First-principles data

crystal; system; theory; In–As(leaving group) distance [Å]
first reaction intermediate as aqueous H₂O₂ oxidizes the In-As bond of In(OH)₂(H₂O)-AsH₂ (an InAs cluster model); "1 further explicit water, etchant at 1 mol/L, multistep oxidation; at this point: with the bond whole and no new group other than water on the metal after the oxidant has split"; B3LYP-D4/C-PCM; 2.686